| formula | symmetry | case | theory | remark | result |
|---|---|---|---|---|---|
| the reaction Al(acac)I* → AlI* + acac* on Al/Ni-terminated NiAl(110) | - | acac: acetylacetonate | harmonic transition-state theory on r²SCAN+rVV10//rev-vdW-DF2 | the same calculation in rev-vdW-DF2 missed its lab check on barriers | log10 of the rate constant of the forward reaction in s⁻¹ at 200 °C -0.5; log10 of the rate constant of the forward reaction in s⁻¹ at 300 °C 1.7; log10 of the rate constant of the forward reaction in s⁻¹ at 400 °C 3.3; log10(k_rev/s⁻¹) at 300 °C, per site at unit coverages 10.9 |
| amorphous oxide with a metal composition of In:Ga:Zn = 4:2:3 | - | In atom (bonded to 4 O; to 5 O without the defect; 3.24 Å from the defect) at an O vacancy holding two H (charge +2; as one H on metal and a hydroxyl; the missing O was bonded to 1 In, 1 Ga and 2 Zn; nearest metals Ga at 1.8 Å, Zn at 2.1 Å, In at 2.5 Å, Zn at 2.9 Å and Zn at 3.5 Å) | HSE06 on r²SCAN geometries | such values missed their lab check, which had only other elements; a learned potential made the glass | ¹¹⁵In C_Q 270 MHz |
| NH3 adsorbate on CoSi2(111), Si-terminated | - | - | r²SCAN+rVV10//rev-vdW-DF2 | the same calculation in rev-vdW-DF2 missed its lab check | adsorption energy ΔE_ads (exothermic negative) -1.08 eV |
| gaseous MoCl4(NEtMe) | - | name: tetrachloro(ethylmethylamido)molybdenum | ωB97X-D3(BJ) | - | largest Cl–Mo–N bond angle 117 degrees |
| aqueous oxidation of the Si-H bond of SiH-H on an edge of a ten-atom cage cut from silicon and capped with H, as on a (100) face (a cluster model of silicon) by peracetic acid | - | 3 extra explicit H2O, [etchant] = 1 M, multistep oxidation pathway | r²SCAN-D4/SMD//B3LYP-D4 | this method missed its lab check | complexation free energy at 25 °C (reactant complex minus separated reactants) 22.7 kJ mol⁻¹; Gibbs free energy change for forming the intermediate adduct from the separated reactants at 25 °C 79.4 kJ mol⁻¹; Gibbs energy at 25 °C of the second activated complex (formation of H–O, scission of Si–H and O–O, transfer of hydrogen) taking the separated reactants as zero 84.9 kJ mol⁻¹; relative Gibbs energy of the post-reaction complex (25 °C, separated reactants as zero) -385.9 kJ mol⁻¹ |
| SiClF adsorbed on Si-terminated TaSi2(10-12) | - | - | optB88-vdW//rev-vdW-DF2 | the same calculation in rev-vdW-DF2 missed its lab check | reaction energy of formation from gaseous HF, SiH4, HCl and H2 -2.54 eV |
| gas-phase reaction SiMeCl3 + H2O → SiMeCl2(OH) + HCl | - | - | transition-state theory on ωB97M(2)//PBE0-D3(BJ) | not checked against measurements; the barrier from the reactants' complex may be much higher | decadic logarithm of the rate per molecule (s⁻¹) at T = 200 °C with 100 Pa of the co-reactant -6.7; decadic logarithm of the rate per molecule (s⁻¹) at T = 300 °C with 100 Pa of the co-reactant -5.1; decadic logarithm of the rate per molecule (s⁻¹) at T = 400 °C with 100 Pa of the co-reactant -4.0 |
| gas-phase reaction cyclo[C(CH2CH3)(SiH3)CHCHCHCH] → cyclo[C(SiH3)CHCHCHCH] + C2H5 | - | - | PBE0-D3(BJ) | - | Δ_rH(298 K) 286.8 kJ mol⁻¹; ΔS at 298 K and 1 bar 213 J/(mol K) |
| gas-phase ion-pair formation e⁻ + Ge(OH)(OiPr) → Ge(OH)⁻ + OiPr⁺ (rearranged) + e⁻ | - | - | CCSD(T)//ωB97X-D3(BJ) | not checked against measurements | minimum energy thermochemically required for the reaction at 0 K 9.22 eV |
| Ti at the Σ7 (321)[-111] STGB of bcc Mo | - | solute concentration at the boundary of 1 atom/0.93 nm² | r2SCAN meta-GGA | not checked against measurements | surface segregation energy from a substitutional site in bulk Mo, solute at its most stable site on either fracture surface (negative if bound) -0.05 eV |
| Si | Fd-3m | recoiling Si atom, bonded to 4 Si, 144-atom cell at 0 K, kicked about 3° off [100], 52° from pointing at a bonded neighbour, on a line that passes 1.9 Å from the Si atom 1.4 Å ahead | r²SCAN molecular dynamics | - | largest single-atom E_kin excluding the struck atom, following a recoil of 6.91 eV 1.0 eV; largest single-atom E_kin excluding the struck atom, following a recoil of 9.95 eV 1.4 eV; largest single-atom E_kin excluding the struck atom, following a recoil of 11.9 eV 1.2 eV; largest single-atom E_kin excluding the struck atom, following a recoil of 14.3 eV 1.8 eV; largest single-atom E_kin excluding the struck atom, following a recoil of 15.7 eV 1.6 eV; largest single-atom E_kin excluding the struck atom, following a recoil of 17.2 eV 2.5 eV |
| rhodium (100) surface, bare before adsorption, with 7.0 × 10¹⁴ O atoms/cm² adsorbed | - | reaction O(g) → O(surface), A = 1.15 nm² per surface cell | rev-vdW-DF2//r²SCAN+rVV10 | r2SCAN+rVV10 missed its lab check | coverage-averaged reaction energy, 0 → this coverage -5.14 eV |
| Si0.5Ge0.5(001)-(2×1) with all other surface sites capped by H | - | band of the Si-Si stretch of SiH3 bonded to Si (mixed with the motion of the slab's own bonds; 2 modes per cell) at the reacting site after the step Si2H6(g) → SiH3* + SiH3* (at the two atoms of one dimer (bare Si and bare Si)), A_cell = 2.5 nm² | r²SCAN+rVV10 | the product may have lower forms | mean bond length ⟨r⟩ of the stretching bonds 2.333 angstrom; Cartesian force constant of the bonded pair projected onto the bond axis 9.2 eV/Å²; fraction of the band's vibrational character from the assigned motion 68 % |
| a-Ta2O5 (4.7 OH/nm²) | - | reaction O-H* + HfCp2Me2 → O-Hf(C5H5)Me2* + CpH (HfCp2Me2 = bis(cyclopentadienyl)dimethylhafnium), slab cell with a surface area of 1.27 nm² | rev-vdW-DF2//r²SCAN+rVV10 | not checked against measurements; one patch of a glass that a learned potential made; the slab has a lower form | reaction energy before product desorption, relative to the separated reactants -1.20 eV; ΔE, separated reactants → separated products -0.49 eV; ΔE, separated reactants → separated products, annealed surface -0.62 eV; energy of desorption of the volatile product 0.71 eV |
| amorphous HfO2 on an amorphous SiO2 substrate | - | Hf atom (bonded to 5 O at 1.94 to 2.19 Å and 1 F at 2.33 Å; bonded to the added F; 1.4 Å into the amorphous HfO2 from the interface) at an O vacancy with added F (charge +1; 0.1 Å into the amorphous HfO2 from the interface) in a stack | PBEsol ΔSCF on HSE06 geometries | atoms' shifts narrowly missed their lab check; one small model of the interface; the frozen core made Hf's shifts 21% too large in test molecules | Hf 4f chemical shift relative to the same atom in the absence of the defect 0.49 eV; initial-state component of the Hf 4f CLS vs. the same atom in the defect-free cell 0.49 eV; final-state relaxation contribution to the Hf 4f BE shift vs. the same atom with no defect 0.00 eV |
| α-cristobalite SiO2(101) terminated by 4.9 non-geminal single silanol groups per nm² | - | reaction O-Co(C5H5)* + H2O → O-Co(OH)* + CpH (co-reactant's ligand exchange; following O-H* + CoCp2 → O-Co(C5H5)* + CpH; the grafted Co is bonded to one O and one OH of the surface), lateral cell area of 1.63 nm² | r²SCAN+rVV10 | its electronic state is in doubt; the reference surface isn't in its lowest form; the reference surface relaxed to a lower form | zero-point energy correction to the activation energy from the adsorbed state -0.18 eV; zero-point vibrational energy (ZPVE) correction to the adsorption energy of the reactant before it reacts 0.15 eV |